Simulation summary

DFT (r2SCAN) gives SrCaSn (space group P31m) a cell length a of 8.490 Å and a cell length c of 5.073 Å.

DFT (r2SCAN) predicts that Au substituting for Cu in PdCuF6 (space group R-3) (1 in 4) has a cell length a of 4.972 Å, a cell length c of 13.86 Å, a mean dopant-site bond length (CN = 6) of 2.128 Å and a change in average atomic volume of 3.068 %.

DFT (PBEsol) gives Ca2TiNi3As4 (calcium titanium nickel arsenide) (space group C222) a cell length a of 5.774 Å, a b-axis lattice constant of 5.788 Å and a cell length c of 9.988 Å.

DFT (r2SCAN) gives Ti5C4O (space group R-3m) a cell length a of 3.058 Å and a cell length c of 37.43 Å.

DFT (r2SCAN) predicts that PtZn3 intermetallic (space group Pmmn) has a cell length a of 4.374 Å, a b-axis lattice constant of 5.330 Å and a cell length c of 4.816 Å.

hybrid DFT (HSE06) gives LiAlSe2 (lithium aluminum diselenide) (space group P-4m2) a cell length a of 3.890 Å, a cell length c of 6.047 Å, a density of 3.482 g/cm^3, an average nearest-neighbor distance of 2.436 Å and an avg. distance from Al to its 4 NNs of 2.408 Å.

DFT (r2SCAN) predicts that Mn substituting for Al in B2 RuAl (space group Pm-3m) (1 in 16) has a cell length a of 2.982 Å, a mean dopant-site bond length (CN = 8) of 2.566 Å and a change in average atomic volume of -0.064 %.

DFT (PBEsol) gives Zn4MgSeTe4 (space group Cm) a cell length a of 7.378 Å, a b-axis lattice constant of 4.273 Å, a cell length c of 17.73 Å, a density of 5.251 g/cm^3, an average nearest-neighbor distance of 2.585 Å and an avg. distance from Te to its 4 NNs of 2.646 Å.

r²SCAN+D3(BJ) predicts that Se_{S} in V2CS2 (space group R-3m) (sublattice concentration 1/14) has a cell length a of 3.051 Å, a cell length c of 25.30 Å, a mean dopant-site bond length (CN = 3) of 2.478 Å and a change in average atomic volume of 0.909 %.

DFT (r2SCAN) predicts that Ag10In3SnSb2 (silver indium tin antimonide) (space group Pm) has a cell length a of 8.510 Å, a b-axis lattice constant of 4.287 Å and a cell length c of 9.256 Å.

DFT (r2SCAN) predicts that Lu_{La} (4-fold site) in La3O4At (space group P4/mmm) (sublattice concentration 1/12) has a cell length a of 4.139 Å, a cell length c of 9.879 Å, a mean dopant-site bond length (CN = 4) of 2.158 Å and a change in average atomic volume of -1.389 %.

r²SCAN+D3(BJ) predicts that N_{O} (site 1 of 4) in CdSn3O4 (cadmium tin oxide) (space group P21/m) (sublattice concentration 1/16) has a cell length a of 7.306 Å, a b-axis lattice constant of 4.062 Å, a cell length c of 9.378 Å, a mean dopant-site bond length (CN = 4) of 2.154 Å and a change in average atomic volume of 0.158 %.

DFT (r2SCAN) predicts that Mo4Pt3Ag intermetallic (space group Cmm2) has a cell length a of 5.468 Å, a b-axis lattice constant of 9.012 Å and a cell length c of 4.977 Å.

DFT (r2SCAN) predicts that W3Rh5 intermetallic (space group Amm2) has a cell length a of 4.389 Å, a b-axis lattice constant of 5.468 Å and a cell length c of 9.565 Å.

DFT (PBEsol) gives Hg2STe (space group I-42d) a cell length a of 6.197 Å and a cell length c of 12.33 Å.

DFT (r2SCAN) gives C substituting for N (site 4 of 5) in Ga5AlN5P (space group Cm) (20% C) a cell length a of 12.43 Å, a b-axis lattice constant of 3.157 Å, a cell length c of 7.975 Å, a mean dopant-site bond length (CN = 4) of 2.011 Å and a change in average atomic volume of 1.024 %.

DFT (r2SCAN) predicts that Nb_{Cr} in Ba2ZrCrO6 (barium zirconium chromium oxide) (space group Fm-3m) (sublattice concentration 1/4) has a cell length a of 8.168 Å, a mean dopant-site bond length (CN = 6) of 1.979 Å and a change in average atomic volume of 2.445 %.

DFT (r2SCAN) predicts that Ca2HfTaN4 (calcium hafnium tantalum nitride) (space group P2/m) has a cell length a of 5.574 Å, a b-axis lattice constant of 3.217 Å and a cell length c of 5.855 Å.

hybrid DFT (HSE06) gives S substituting for O (next to 3 Li and 3 Nb) in Li3NbO4 (space group I-43m) (1 in 16) a cell length a of 8.550 Å, a mean dopant-site bond length (CN = 6) of 2.401 Å and a change in average atomic volume of 6.034 %.

DFT (r2SCAN) predicts that Sn_{Ge} in Ni5GeSi (space group P4/mmm) (sublattice concentration 1/4) has a cell length a of 3.644 Å, a cell length c of 6.165 Å, a mean dopant-site bond length (CN = 12) of 2.591 Å and a change in average atomic volume of 1.923 %.

DFT (r2SCAN) predicts that Sr3FeSn2O9 (strontium iron tin oxide) (space group P-3m1) has a cell length a of 5.636 Å, a cell length c of 6.925 Å, a density of 6.102 g/cm^3, an average nearest-neighbor distance of 2.128 Å and an avg. distance from Sr to its 12 NNs of 2.822 Å.

DFT (r2SCAN) gives Cu2CrGaO4 (copper chromium gallium oxide) (space group C2/m) a cell length a of 5.114 Å, a b-axis lattice constant of 2.975 Å and a cell length c of 11.42 Å.

DFT (r2SCAN) predicts that Li_{Fe} (site 2 of 2) in 6H-FeBaO3 (space group P63/mmc) (sublattice concentration 1/6) has a cell length a of 5.632 Å, a cell length c of 13.80 Å, a mean dopant-site bond length (CN = 6) of 2.090 Å and a change in average atomic volume of 1.196 %.

DFT (r2SCAN) predicts that ScHfIrPd intermetallic (space group F-43m) has a cell length a of 6.537 Å, a density of 12.41 g/cm^3, an average nearest-neighbor distance of 2.830 Å and a shortest interatomic distance of 2.830 Å.